1. orthorhombic AuCu in Pmma, neutral gold vacancy (V_{Au}), 32-atom host supercell: r2SCAN+rVV10 average DOS within approximately ±0.4 eV of the Fermi level 0.280 states/eV per atom
2. monoclinic Ti5V3C4 in Cm, neutral titanium vacancy (Vac_{Ti}) (site 2 of 5), 36-atom host supercell: DFT (r2SCAN) average DOS within approximately ±0.4 eV of the Fermi level 0.729 states/eV per atom
3. cubic perovskite strontium ferrate(IV), copper-on-iron substitution (Cu_{Fe}), site fraction 1/8: DFT-PBEsol average DOS within approximately ±0.4 eV of the Fermi level 0.247 states/eV per atom, total magnetization of the cell 23.18 μ_B, largest on-site spin moment 2.554 μ_B
4. Ca2PdZn3Al4 in P-4m2, neutral Zn-on-Al antisite (site 3 of 3), 30-atom cell: DFT-PBEsol (remark: doubtful) average DOS within approximately ±0.4 eV of the Fermi level 0.451 states/eV per atom
5. tetragonal CaRuBN in P4/nmm, iridium-on-ruthenium substitution (Ir_{Ru}), x_Ir = 25%: HSE12+SOC average DOS within approximately ±0.4 eV of the Fermi level 0.276 states/eV per atom
6. trigonal Co2AgCu3 in P3m1, nickel-on-copper substitution (Ni_{Cu}) (next to 3 Ag and 9 Cu), x_Ni = 8.33%: DFT (LDA) average DOS within approximately ±0.4 eV of the Fermi level 0.637 states/eV per atom, spin polarization around the Fermi energy -38.07 %, total magnetization of the cell 12.83 μ_B, largest on-site spin moment 1.601 μ_B
7. monoclinic CePd2In8 in C2/m: rVV10 average DOS within approximately ±0.4 eV of the Fermi level 1.373 states/eV per atom
8. PdTe5 in P2/m, Pb substituting for Pd, 1 in 4: r2SCAN+rVV10 average DOS within approximately ±0.4 eV of the Fermi level 0.461 states/eV per atom